Simulation summary

Calculations on a surface Al atom (bonded to 3 O, and to F of the adsorbate; 0.3 Å above the adsorbate-free surface's top heavy atom) beside intact adsorbed MoF6 on clean (0001) face of Al2O3 in the alpha phase (0.73 nm⁻² coverage) with r²SCAN+rVV10 (remark: partly dissociated, with a bond stretched by over 18%; at best metastable, as a reacted form is lower; a bond of the surface opens) yield an interatomic distance between bonded Al and O atoms of 1.73 angstrom and a surface–adsorbate Al–F bond length of 1.77 angstrom. With r²SCAN+rVV10, we obtain for an Al atom (bonded to O and 2 C, and to O of the surface) of intact adsorbed AlMe2(OiPr) on am-SiO2 with a surface concentration of 4.1 Si-CH3 moieties per nm² (0.69 nm⁻² coverage) (remark: one small patch, and a learned potential made the glass) an interatomic distance between bonded Al and O atoms of 1.85 angstrom, a shortest Al–C bond length of 1.92 angstrom, a longest Al–C bond of 1.96 angstrom, an Al(adsorbate)-O(surface) bond distance of 1.85 angstrom and a height z (z = 0 at the top heavy atom of the adsorbate-free surface) of -1.0 angstrom.